Computed values

Compound  Symmetry  Functional  Remark  Top optical phonon [cm⁻¹]
rhombohedral Ba₄CaS₅  No. 166  DFT (PBEsol)  without LO-TO splitting  271